Simulation summary

| Formula | System | Method | Remark | Cation interlayer relaxation Δd_7,8 vs. bulk (counted from the P+ surface) [%] |
|---|---|---|---|---|
| a free-standing (100) film of 8 cation layers cut from polar orthorhombic (Pca21) Hf0.5Zr0.5O2 | polar axis c, Hf and Zr in alternate planes, with 2 × (O replaced by 2 F) on each face per 26 Å² cell | r²SCAN+rVV10 | not checked against measurements | 1.1 |